Simulation summary

We ran r2SCAN on Si9O17 in P31 and found that its formation energy from the elements is -2.92 eV per atom.

When delafossite LaCuO2 in R-3m is calculated with HSE06, the calculated VBM–CBM gap is 3.91 eV.

We ran r2SCAN on BeCN2 in Pnma and found that its calculated VBM–CBM gap is 3.00 eV.

When Li6Hg3Al4SiS14 in P3 is calculated with HSE06, the calculated VBM–CBM gap is 3.16 eV.

When Y3Pa3Ge2Si9 in Pmma is calculated with r2SCAN, the formation energy from the elements is -0.61 eV per atom.

When AcN in Fm-3m is calculated with r2SCAN+rVV10, the B0 is 113 GPa.

We ran r2SCAN on Co7Pt24Si in Pm-3m and found that its total magnetic moment per atom is 0.67 μB per atom.

When LaPdIn in P-62m is calculated with r2SCAN, the total magnetic moment per atom is 0.00 μB per atom.

When Fe2Cr4O15 in C2 is calculated with r2SCAN+U+rVV10, the mass density is 2.94 g cm⁻³ and the energy relative to competing phases is 70 meV/atom.

We ran HSEsol on Ag16Cd7PdSi8Se24S8 in P1 and found that its energy relative to competing phases is 49 meV/atom.

We ran r2SCAN on Ba2LaCu2TaO9 in P4/mmm and found that its V/N is 12.6 Å^3/atom.

When Hf6Hg4C5 in P-3m1 is calculated with r2SCAN, the formation energy from the elements is -0.77 eV per atom.

When Ca3CdO4 in I4/mmm is calculated with the study of doping limits (r2SCAN, against HSE06's band edges), the p-type doping limit relative to the valence band maximum is -0.18 eV and the n-type dopability limit below the conduction-band minimum (CBM) is 0.24 eV.

When CeAg2O3 in C2/m is calculated with r2SCAN, the formation energy from the elements is -1.82 eV per atom.

When VO(AsO4) in P4/n is calculated with r2SCAN+rVV10, the mass density is 4.26 g cm⁻³, the energy relative to competing phases is -23 meV/atom and the E_coh is 5.08 eV per atom.

When TiCoSb in P-62m is calculated with r2SCAN, the shear modulus μ is 57 GPa and the Young modulus is 150 GPa. Experimentally, TiCoSb (half-Heusler, F-43m) has a Young's modulus of 196 GPa (polycrystal, spark plasma sintered, PEM).

When SrGaSbO in Pnma is calculated with r2SCAN+rVV10, the total magnetic moment per atom is 0.00 μB per atom.

When double perovskite NaBa2IO6 is calculated with r2SCAN+rVV10, the V/N is 14.3 Å^3/atom.

We ran r2SCAN on the (02-21) facet of YHfPd6 in R-3m and found that its specific surface energy is 1.83 J/m².

When lammerite (Cu3(AsO4)2) in P21/c is calculated with r2SCAN, the total magnetic moment per atom is 0.00 μB per atom.

When Ti2MoCo6Ni3 in R3m is calculated with r2SCAN, the formation energy from the elements is -0.15 eV per atom.

We ran r2SCAN+U, at the ground state's structure on ordered LiBaMgAlGe0.5Si0.5N4 in P-4 and found that its Ce(III) 5d level depth below EC (est.) is 0.95 eV.

We ran r2SCAN on CaSn(BO3)2 in R-3 and found that its calculated Eg (direct) is 5.10 eV.

We ran r2SCAN on Ba4Nb3F23 in Cc and found that its mass density is 4.71 g cm⁻³, its energy relative to competing phases is 19 meV/atom and its E_coh is 5.37 eV per atom.